rock-salt LuTe (#225) by r²SCAN+rVV10 => wavelength (dip in reflectance) 440 nm, reflectance (dip in reflectance) 8 %
HfCoSi (#129) by r2SCAN meta-GGA => wavelength (dip in reflectance) 420 nm, reflectance (dip in reflectance) 34 %
BaAuBi₃ (#31) by r²SCAN+rVV10 => wavelength (dip in reflectance) 480 nm, reflectance (dip in reflectance) 49 %
Sr₂AgAu₆Zn (#12) by r2SCAN meta-GGA => wavelength (dip in reflectance) 740 nm, reflectance (dip in reflectance) 58 %
Ca₂IrCuAl₄ (#38) by r2SCAN meta-GGA => wavelength (dip in reflectance) 500 nm, reflectance (dip in reflectance) 44 %
La5TeS4 (Immm) by r²SCAN+rVV10 => wavelength (dip in reflectance) 400 nm, reflectance (dip in reflectance) 10 %
BaZn₄Ga₂ (#65) by r2SCAN meta-GGA => wavelength (dip in reflectance) 720 nm, reflectance (dip in reflectance) 59 %
V₅MoRu₄ (#123) by r2SCAN meta-GGA => wavelength (dip in reflectance) 520 nm, reflectance (dip in reflectance) 60 %
TiVWCr (#216) by r2SCAN meta-GGA => wavelength (dip in reflectance) 650 nm, reflectance (dip in reflectance) 52 %
Ca₃MgN₂ (#12) by r²SCAN+rVV10 => wavelength (dip in reflectance) 740 nm, reflectance (dip in reflectance) 13 %
TaSe₂ (#186) by r²SCAN+rVV10 => wavelength (dip in reflectance) 410 nm, reflectance (dip in reflectance) 20 %
BiSc₆Se₅ (#12) by r2SCAN meta-GGA => wavelength (dip in reflectance) 610 nm, reflectance (dip in reflectance) 22 %
Nb₂V₅W₄ (#2) by r2SCAN meta-GGA => wavelength (dip in reflectance) 400 nm, reflectance (dip in reflectance) 53 %
BaNiSn2 (Cmmm) by r2SCAN meta-GGA => wavelength (dip in reflectance) 410 nm, reflectance (dip in reflectance) 36 %
ScRuPtAl (Pmmm) by r2SCAN meta-GGA => wavelength (dip in reflectance) 420 nm, reflectance (dip in reflectance) 41 %
ScTiNi (#62) by r2SCAN meta-GGA => wavelength (dip in reflectance) 440 nm, reflectance (dip in reflectance) 45 %